Simulation summary

Within ωB97M-V/SMD//B3LYP-D4, the aqueous cleavage of the Zr-O bond of Zr(OH)3-OZr(OH)3 (a cluster model of ZrO2) by F⁻ (no further explicit waters, etchant at 1 mol/L, a path on which the metal first binds the new group) (remark: this method missed its lab check; the metal has fewer neighbors than in many solids, so may react far more easily than its film; the metal may hold too few waters; with so few waters the barrier may be far off; ωB97M-V's barriers on metals are below measured ones; forms with a further bridge, which can be much lower, were left out) is found to have a largest free energy barrier at 25 °C measured from the reactants or any preceding minimum of 96.4 kJ/mol and a log10 of the pseudo-first-order Eyring rate constant per bond in s⁻¹ at 25 °C and 1 mol/L etchant of -4.1.
a Zn vacancy with added 2 H near the interface of amorphous Al2O3 on ZnO(11-20) (in the ZnO, 2.3 Å away from interface 1) was studied in HSE06 (remark: one site in one model; this method missed its lab check), where its Et − Ev (+2/0), ZnO equals 0.86 eV.
C on As's site next to a vacancy of As in zinc-blende GaAs (space group F-43m) (charge +1, spin 1/2, about Cs symmetry, nucleus: Ga with 4 As at 2.45 to 2.47 Å, 3.99 Å from the atom with the most spin) was studied in r2SCAN on HSE06 geometries (remark: this charge is never the stable one), where its Voronoi spin population of the atom equals 0.015 electrons.
An O atom (bonded to 2 In and 1 Ga; 2.62 Å from the defect) at an O vacancy holding two H (charge 0; as two H on metals; the missing O was bonded to 4 In; nearest metals In at 2.1 Å, In at 2.2 Å, In at 2.5 Å, In at 2.5 Å and Ga at 3.6 Å) in amorphous InGaZnO_x (In/Ga/Zn molar ratio 3/1/2) was studied in LAK on r2SCAN geometries (remark: such values missed their lab check; a learned potential made the glass), where its oxygen-17 quadrupolar coupling C_Q equals 4.79 MHz.
Within r2SCAN+rVV10, a ferroelectric Pca2_1 Hf0.5Zr0.5O2(001) film sandwiched between Ti-terminated TiN(111) electrodes under short-circuit conditions (8 cation planes thick, ordered alloy, rock-salt TiN strained to fit the film, abrupt single-domain model, polarization counted from cubic fluorite, with Nb in place of the metal of the electrode's first plane at its top interface, at the top electrode) (remark: this method missed its lab check; includes any change in the interface's bonding) is found to have a change in electron Schottky barrier height on polarization reversal (P away from minus toward the electrode) of -0.82 eV and a screening length λ_eff of -0.065 Å.
In on Ta's site in amorphous TaC (mean over sites) was studied in PBEsol on r2SCAN geometries (remark: not checked against measurements; a learned potential made the glass; other atoms move most in some hops; some hops don't start from their lowest state; only 2 sites gave a value; sites were chosen for an easy hop of the host's atom), where its ΔE‡ for the hop into a neighboring Ta vacancy equals 0.47 eV.
Bi diffusion via vacancies in rhodium metal (Rh) (space group No. 225) (on the Rh sublattice, in a pair with one Rh vacancy) was studied in r2SCAN (remark: not checked against measurements), where its activation energy for migration in three dimensions equals 1.98 eV, its energy of the highest solute–vacancy exchange transition state above the lowest-energy solute–vacancy pair equals 0.74 eV and its solute–vacancy binding energy (positive = attractive) equals 0.63 eV.
the acid dissociation [Mg(NO3)(H2O)5]⁺ ⇌ [Mg(NO3)(OH)(H2O)4] + H⁺ in water (ligand, in any protonation state: nitrate) was studied in LC-ωPBE-D3(BJ)/SMD//B3LYP-D4 with no outer waters and a literature proton hydration energy (remark: the same calculation in ωB97M-V/SMD missed its lab check; the method's mean absolute error on like measurements is 4.1 log units), where its dissociation constant (pKa, 25 °C) equals 14.2.
Within r2SCAN with half a core hole, an O atom (neighbours Ga at 1.87 Å (which has 4 O), Ga at 1.88 Å (4 O), Ga at 1.91 Å (4 O)) in a-In-Ga-O (cation ratio In:Ga = 1:2) (no defects, quench #5, broadening = 1 eV, energy calibrated to expt. ZnO peak) (remark: such values missed their lab check; a learned potential made the glass) is found to have an E_onset (O K-edge, σ = 0.25 Mb) of 533.32 eV, an O K-edge XAS centroid (528–548 eV) of 539.14 eV, a X-ray absorption peak energy Ep (O K edge, 1st of 3 peaks) of 535.4 eV, an energy of the 2nd of 3 maxima in the oxygen K-edge X-ray absorption spectrum of 537.8 eV and an O K-edge photoabsorption peak location (no. 3 of 3) of 539.0 eV.
An O atom (bonded to 2 Ga and 2 Zn; 3.99 Å from the defect) at interstitial H (charge +1; as a hydroxyl; nearest metals Ga at 2.4 Å, Ga at 2.5 Å, Ga at 2.9 Å, Ga at 3.0 Å and Ga at 3.0 Å) in amorphous Ga-Zn oxide (Ga:Zn = 5:1) was studied in HSE06 on r2SCAN geometries (remark: such values missed their lab check; a learned potential made the glass; the sign means little, as η is near 1), where its oxygen-17 quadrupolar coupling C_Q equals -1.90 MHz.
the reaction Ir(MeCp)(chd)(g) + 9/2 CH3OH(g) → Ir(s) + 6 C2H4(g) + 9/2 HCHO(g) (chd: 1,3-cyclohexadiene) was studied in rev-vdW-DF2 (remark: this method missed its lab check, putting depositions too far uphill), where its electronic energy change of the reaction, ΔE equals 5.79 eV, its ΔG at 200 °C with each gas at 1 bar equals 1.08 eV, its ΔG at 300 °C with each gas at 1 bar equals 0.25 eV and its ΔG at 400 °C with each gas at 1 bar equals -0.57 eV.
O_i point defect near the interface of a-HfO2 on a-Al2O3 (interface 2, depth 4.4 Å into a-HfO2, CN(Hf) = 1 and CN(O) = 2 for charge +2, CN(Hf) = 3 for charge -2) was studied in HSE06 (remark: one site in one model; a metastable level; not converged with the cell's size; this method missed its lab check; includes rebonding), where its offset ΔQ of the potential energy minima in the configuration coordinate diagram, 0/-1 equals 22.7 amu^½ Å.
The Ga vacancy at the perfect basal screw dislocation in gallium(III) nitride (GaN) (space group No. 186) (Burgers vector 1/3⟨11-20⟩, line along ⟨11-20⟩, core structure: shuffle set, in the middle of a six-membered ring, one defect per 12.7 Å of line) was studied in r2SCAN (remark: not checked against measurements), where its 0/-1 charge-state transition energy in the bulk crystal, away from the dislocation, referenced to the bulk valence band edge equals 0.98 eV, its -1/-2 charge-state transition energy in the bulk crystal, away from the dislocation, referenced to the bulk valence band edge equals 1.36 eV and its -2/-3 charge-state transition energy in the bulk crystal, away from the dislocation, referenced to the bulk valence band edge equals 1.74 eV.
Within optB88-vdW//rev-vdW-DF2, the reaction Ru(dmpd)* → Ru* + dmpd* on Ru(10-15) precovered with 13.3 O per nm² (1.35 nm² cell, dmpd: 2,4-dimethylpentadienyl) (remark: the same calculation in rev-vdW-DF2 missed its lab check on clean surfaces' barriers; the layer rearranges into a higher form than its reference, and a lower one may exist; the surface itself rearranges; the search may have missed a lower arrangement of the layer; only an estimate, as no saddle converged) is found to have a reverse barrier referenced to the products adsorbed separately of 2.01 eV.
A free-standing 1.24 nm thick (010) film of TiSi2 (space group Fddd) (with a the shortest axis and c the longest, 18 atomic layers, both faces Si-terminated and cut 0.72 Å above the next Ti layer, with 4.9 H atoms/nm² adsorbed in an ordered layer on the top face, 300 K, current along [100]) was studied in r2SCAN (remark: not checked against measurements), where its ballistic conductance per unit width equals 8.09 G₀/nm, its G_ballistic/A equals 0.507 ×10¹⁵ S/m², its bulk-normalized ballistic conductance per area equals 0.758, its σ/σ_bulk (same constant τ) equals 0.497 and its ballistic conductance ratio G/G_clean (same crystallographic direction) equals 0.876.
Within r2SCAN+rVV10, tetragonal (P42/nmc) HfO2 with Mg on 6.25% of the cation sites and compensating vacancies on 3.12% of the O sites (clamped to the polar phase's (111) plane at +2% biaxial strain, in its own lowest orientation, one quasi-random Hf30Mg2O62 cell) (remark: this method missed its lab check; the tetragonal cell is distorted, and is tetragonal only on average) is found to have an energy relative to the polar o-phase (Pca2_1) film of 1.0 meV per formula unit.
Within r2SCAN, Tl-doped AlN (P63mc, 2.78% of Al sites substituted, 1.3×10²¹ cm⁻³) (neutral dopants in a periodic supercell, undoped r2SCAN lattice parameters, without SOC) (remark: not checked against measurements) is found to have a no. of free carriers per dopant (host conduction or valence band) of 0.00.
a Ga dangling bond (backed by three N) near the interface of Al2O3 on Al0.25Ga0.75N(0001) (0.9 Å into the Al0.25Ga0.75N from interface 1, the Ga face, (0001), of Al0.25Ga0.75N against Al2O3, total charge 0, reaction: among the atoms of Ga-F + H2O, a step that breaks Ga-F, O-Al, Al-F and O-H and forms O-H, Al-O and Al-F) was studied in HISS (remark: one path at one site in one model; a more direct path may be much lower; not checked against measurements), where its relative energy of the transition structure (zero: neutral passivated defect alone + gaseous H2O) equals 1.48 eV.
Within r2SCAN, Si on Hf's site next to Ti on Hf's site in HfO2 (space group Pca21) (in its lowest form at each charge) (remark: not checked against measurements) is found to have a (0/−) thermodynamic transition level above the valence band edge of 3.41 eV, a linear pressure coefficient of ε(0/-1) − E_VBM of 3 meV/GPa and a pressure coefficient of the (0/-1) transition level relative to the conduction band, as depth below the CBM of 8 meV/GPa.
Si on Al's site in MgAl2O4 spinel (space group Fd-3m) (with the pure elements as reservoirs) was studied in r2SCAN with HSE06 band edges (remark: not checked against measurements), where its formation energy ΔEf with the Fermi level at the center of the bandgap equals 1.26 eV and its energetically most favorable charge state, Fermi level halfway between VBM and CBM equals 1 e.
Mn substituting for Al at the RuAl(110)/Si-terminated 3C-SiC(111) coincidence interface (on the most strongly compressed Al site, 1.64 nm²/solute, 13:20 matched surface cells, rotated 16.1°, SiC strained by 0.8%/-1.3%) was studied in r2SCAN (remark: not checked against measurements; an idealized interface, with no sites tried inside the SiC), where its energy of the segregated solute minus that of the solute on a substitutional site in bulk RuAl equals 0.07 eV.
The F–F complex (F_O–F_O) in HZO (HfZrO4) (space group No. 7) (polar orthorhombic phase, Hf and Zr in alternate (001) planes, charge +1, spin 1/2, on the O site with 1 Hf and 2 Zr at a mean 2.11 Å and the O site with 2 Hf and 1 Zr at a mean 2.11 Å, about C1 symmetry, nucleus: Hf with 7 O at 2.06 to 2.32 Å, 3.27 Å from the atom with the most spin) was studied in HSE06 (remark: hardly checked against measurements for such a metal; this charge is never the stable one; the isotropic part lacks core polarization), where its isotropic hyperfine coupling constant of ¹⁷⁷Hf equals -10.9 MHz and its ¹⁷⁷Hf dipolar HFC A_dip (A∥ = A_iso + 2A_dip) equals 1.56 MHz.
Within HSE06, Hf on Al's site next to interstitial N in wurtzite AlN (space group P63mc) (in its lowest form at each charge) (remark: not checked against measurements) is found to have a change in defect formation energy at -1.5% volumetric strain under hydrostatic deformation, charge state -2, Fermi level at the VBM of 345 meV, a change in defect formation energy at +1.5% volumetric strain under hydrostatic deformation, charge state -2, Fermi level at the VBM of -338 meV, a strain-induced shift in formation energy under -2% in-plane biaxial strain on (001), q = -2, EF = E_VBM of 1273 meV, a strain-induced shift in formation energy under +2% in-plane biaxial strain on (001), q = -2, EF = E_VBM of -1307 meV, a change in defect formation energy at -1% strain under uniaxial stress along [100] for charge state -2, most favorable orientation, Fermi level at the VBM of 192 meV and a change in defect formation energy at +1% strain under uniaxial stress along [100] for charge state -2, most favorable orientation, Fermi level at the VBM of -261 meV.
The band of the bend of OH bonded to two Al (mixed with the bend of OH bonded to two Al and Mo; the highest in wavenumber of 7 such; one mode per cell) at the reacting site before the step O-H* + (O)2MoF4* → (O)3MoF3* + HF (earlier: MoF6 binds at O-H and loses F as HF, then the grafted group loses F as HF to another O-H) on hydroxylated α-Al2O3(0001), with 15.3 bridging OH per nm² (1.4 nm² cell) was studied in rev-vdW-DF2 (remark: not checked against measurements), where its per-cell infrared absorption intensity for light polarized normal to the surface equals 0.7 km/mol.
Within r2SCAN, an excess oxygen atom in a-Zr41Si11N48 (in one cell, at the most stable site, with nearby atoms Si 1.71, Zr 2.24, Zr 2.27, Zr 2.29 Å away) (remark: a most stable site has a host atom moved to another place, and a lower one may have been missed; a learned potential made the glass) is found to have a net Bader charge of the oxygen atom of -1.56 e, an estimated oxygen partial volume v_O of 5.2 Å^3 and a largest displacement magnitude among host atoms (on Zr) of 1.53 Å.
The reaction Si-O + H2S → Si-SH + H-O of one molecule with one Si-O bond in amorphous SiO2 with one OH group to six Si (modelled as Si36O75H6) (at one 1.59 Å bond picked as typical, with the attacked Si bonded to 4 O, and the leaving O to 2 Si at an angle of 172° to the bond) was studied in PBE0-D3(BJ) on r2SCAN+rVV10 geometries (remark: the glass is a bond-switching model; the attacked bond doesn't fully break), where its theoretical HOMO–LUMO gap of the transition-state cell at Γ equals 6.23 eV and its theoretical supercell band gap at Γ in the product state equals 6.38 eV.
Within PBEsol ΔSCF on HSE06+D3(BJ) geometries, an O atom (bonded to 3 Hf at 1.98 to 2.18 Å; 5.1 Å from the defect's centre; 3.3 Å into the amorphous HfO2 from the interface) at a Se vacancy with added 2 F (charge -1; spin moment 1 μB; 1.3 Å into the monolayer WSe2 from the interface) in a stack of a-HfO2/1L-WSe2 heterostructure (remark: atoms' shifts narrowly missed their lab check; one small model of the interface) is found to have an initial-state O 1s binding energy shift relative to the same atom in the defect-free structure of -0.70 eV and a ΔEB^final(O 1s), screening term only, vs. the same atom without the defect of 0.06 eV.
Within PBEsol, a perovskite (BaZrO3)_8 cell with Bi occupying 1 and Li occupying 1 of the Ba positions (most stable configuration found, fully relaxed, P4mm symmetry, pseudocubic a ≤ b ≤ c) (remark: the same calculation in PBEsol on the r2SCAN+rVV10 structure missed its lab check) is found to have an optical dielectric constant along the a axis of 4.92, a bb component of the electronic dielectric tensor of 4.92 and an optical-frequency dielectric constant for E ∥ c of 4.88.
Within r2SCAN+rVV10, a shorted capacitor of polar (Pca21) ZrO2 (001) between IrAl(110) electrodes (8 cation planes thick, CsCl-type IrAl strained to fit the film, abrupt single-domain model, polarization counted from cubic fluorite, polarized from bottom to top, with one O moved from the film's outermost layer into the electrode at the top interface, one per 80 Å², neutral cell, planes counted from the interface that the polarization points away from) (remark: not checked against measurements) is found to have a layer-averaged cation Bader charge (cation layer 7) of 2.67 e and a layer-averaged cation Bader charge (cation layer 8) of 2.39 e.
Ni at the coincidence-lattice interface between Rh(111) and Si-terminated 3C-SiC(111) (solute coverage 1 atom per 0.75 nm², 4:3 coincidence cell, 30° rotation, SiC strained 0.7% and 0.7%) was studied in r2SCAN (remark: this method missed its lab check; an idealized interface, with no sites tried inside the SiC; the conductor would break within itself first; includes a transfer of charge that parted faces wouldn't have), where its Rice-Wang ΔW_sep per solute, solute retained on the cleaved SiC surface (< 0 embrittling) equals 0.15 eV and its change in interfacial work of separation ΔW_sep per area, solute on the SiC side after fracture equals 0.03 J/m².
(Na, Sc)-codoped w-ZnO with Na on 8.33% and Sc on 8.33% of cation sites (fully relaxed, single Zn40Na4Sc4O48 SQS) was studied in r2SCAN+rVV10 (remark: not checked against measurements), where its electromechanical coupling factor kt² equals 13.2 %.
the gas-phase protolysis Ta((CH3)3CN)(N(CH3)2)3 + CH3CH(CH3)OH → Ta(CH3CH(CH3)O)((CH3)3CN)(N(CH3)2)2 + HN(CH3)2 was studied in transition-state theory with Eckart tunneling on ωB97M-V//ωB97X-D3(BJ) (remark: this method missed its lab check on rates; overstated, as the saddle lies below the reactants), where its log10 of the high-pressure-limit rate constant (cm³ molecule⁻¹ s⁻¹) at 100 °C equals -12.3, its log10 of the high-pressure-limit rate constant (cm³ molecule⁻¹ s⁻¹) at 200 °C equals -13.2, its log10 of the high-pressure-limit rate constant (cm³ molecule⁻¹ s⁻¹) at 300 °C equals -13.7 and its log10 of the high-pressure-limit rate constant (cm³ molecule⁻¹ s⁻¹) at 400 °C equals -14.0.